Q: What does r2SCAN ΔSCF on r2SCAN+rVV10 geometries give for a C atom (in C3H9OSi; bonded to 3 H and Si) of the adsorbed product of the step O-H* + SiHMe(OEt)2 → O-SiHMe(OEt)* + EtOH on OH-terminated amorphous SiO₂ (4.1 OH nm⁻²) (surface coverage 0.69 nm⁻²) (remark: its lab check passed, but had no case like this; one small patch, and a learned potential made the glass; the surface is metastable, as it has a lower form; the product may have lower forms)?
A: The C 1s core ionization energy (relative to the vacuum level of the surface with no adsorbate, calibrated using one experimental peak) is 289.97 eV.

Task: estimate the r2SCAN + T-matrix and Boltzmann transport result for substitutional Ni on the Si site in 4H-carborundum (4H structure, defect on Si_h with net charge -2 and 2 unpaired electrons, carrier scattering not included, mean over crystal directions) (remark: this method missed its lab check on dopants that give free carriers; the defect's scattering is probably a little low; leaves out scattering by the defect's spin or reorientation; rough, as it's largely extrapolated to long waves).
Answer: κ_lat(300 K) at a defect concentration of 1×10²¹ cm⁻³ 71.5 W m⁻¹ K⁻¹

Task: estimate the r2SCAN+rVV10 result for three-coordinated Si defect (2 × N, 1 × O neighbors) near the interface of Si(001) with Si₄O₅N₂ (1.9 Å into the amorphous Si4O5N2 from interface 1, total charge 0, reaction: Si-Cl + H2O → Si-OH + HCl) (remark: one path at one site in one model; more than one step, with one saddle converged; not checked against measurements).
Answer: forward energy barrier 1.68 eV and ETS − EFS 2.07 eV

Q: What does DD-PBE0 on HSE06 geometries give for a F–Ge defect pair (F_O–Ge_Al) in alpha-aluminum(III) oxide in R-3c (charge +1, spin 1/2, about C1 symmetry, nucleus: Ge with 5 O at 1.88 to 2.13 Å, part of the defect and with the most spin) (remark: this charge is never the stable one)?
A: The CQ(⁷³Ge) is 25.8 MHz and the Voronoi spin population of the atom is 0.451 electrons.

Task: estimate the HSE06 ΔSCF on r2SCAN geometries result for an O atom (neighbours Ga at 1.88 Å (which has 4 O), Ga at 1.88 Å (4 O), Ga at 2.05 Å (5 O)) in non-crystalline In–Ga–Zn oxide with [In]:[Ga]:[Zn] = 3:2:1 (pristine structure from quench run 3) (remark: not checked against measurements; a learned potential made the glass).
Answer: O 1s core-level shift (CLS) from the mean O binding energy in the pristine film 0.40 eV

Q: What does ωB97M-V/SMD//B3LYP-D4 give for the aqueous cleavage of the Si-Ge bond of Si(OH)2-Ge on an edge of a ten-atom cage cut from silicon and capped with H, as on a (100) face, with Si elsewhere (a cluster model of SiGe) by HF (associative pathway, 3 additional explicit waters, etchant concentration 1 mol/L) (remark: this method missed its lab check)?
A: The electronic energy ΔE of the prereaction complex referenced to the free reactants is -39.5 kJ/mol, the ΔE_elec of TS1 (Si–F formation, H transfer) vs. separated reactants is -7.8 kJ/mol, the electronic energy of the first intermediate (adduct) relative to the separated reactants is -25.0 kJ/mol, the electronic energy of the second transition state (Si–Ge bond breaking) with respect to the isolated reactants is -25.0 kJ/mol, the electronic energy change from the isolated reactants to the second intermediate (bond cleaved, center bearing a new group) is -33.6 kJ/mol and the electronic energy of the third transition state (2 hydrogen transfers) with respect to the isolated reactants is -7.7 kJ/mol.

Q: What does r2SCAN+rVV10 give for O adatom on bare WC(0001), W-terminated?
A: The shortest distance to an W atom at the most stable adsorption site is 2.05 angstrom, the Δz from the clean surface's topmost atom, at the most stable binding site is 1.21 angstrom, the Bader charge at the most stable site is -1.15 e and the magnitude of the Hirshfeld atomic spin population N↑ − N↓ of the adatom at the minimum-energy site is 0.00 μ_B.

Q: What does HSE give for the tetragonal polymorph of Hf₀.₇₅Zr₀.₂₅O₂ (P42/nmc) with germanium replacing 6.25% of the host cations (stress-free, Hf₂₃Zr₇Ge₂O₆₄ SQS supercell, one configuration) (remark: not checked against measurements; the tetragonal cell is distorted, and is tetragonal only on average)?
A: The pseudocubic short-axis length is 5.054 angstrom, the middle pseudocubic lattice parameter is 5.062 angstrom and the longest pseudocubic lattice constant is 5.208 angstrom.

Q: What does LAK with a full core hole on r2SCAN geometries give for an O atom (neighbours Ga at 1.90 Å (which has 4 O), Zn at 1.98 Å (4 O), Zn at 1.99 Å (4 O), Zn at 2.03 Å (4 O)) in amorphous gallium-zinc oxide (1:1 Ga:Zn) (pristine, quenched model 7, 1 eV broadening, energies calibrated against the measured ZnO peak) (remark: such values missed their lab check; a learned potential made the glass)?
A: The rising-edge energy at 0.25 Mb in the O K-edge absorption spectrum is 532.67 eV, the absorption-weighted mean photon energy ⟨E⟩ at the O K edge from 528 to 548 eV is 538.52 eV, the O K-edge NEXAFS peak position (1st of 2) is 535.4 eV and the position of the 2nd of 2 oxygen K-edge absorption peaks is 538.3 eV.

Q: What does r²SCAN give for (0001) cleavage through a layer of substitutional Al on Ru sites in elemental ruthenium (Ru) in P6₃/mmc (5.26 Al atoms/nm² (1 per 3 primitive surface cells), charge-neutral supercell, cleaved between atomic layers 2.13 Å apart)?
A: The rigid decohesion energy at an opening of 0.25 Å is 0.429 J/m², the rigid decohesion energy at an opening of 0.45 Å is 1.087 J/m², the rigid decohesion energy at an opening of 0.5 Å is 1.263 J/m², the rigid decohesion energy at an opening of 0.65 Å is 1.787 J/m², the rigid decohesion energy at an opening of 0.9 Å is 2.578 J/m² and the rigid decohesion energy at an opening of 1.4 Å is 3.701 J/m².

Q: What does RPBE//r2SCAN+rVV10 give for the ligand transfer F* + SiCl4 → Cl* + SiFCl3, which hands Cl to the added Ga atom (originally bonded to 6 F) on GaF₃(01-12) with a single GaF₃ unit added (periodic surface cell, 2.01 nm² in area) (remark: r2SCAN+rVV10 missed its lab check on barriers; the barrier may be largely the molecule's release from another site)?
A: The energy barrier from the adsorbed state is 0.85 eV, the apparent activation barrier relative to the separated reactants is 1.31 eV and the transition-state energy relative to the adsorbed products is 0.38 eV.

Task: estimate the HSE result for substitutional Pt on the Al site in ordered Ga₀.₂₅Al₀.₇₅P in P-43m (ordered alloy).
Answer: q_min (lowest stable charge state) -2 e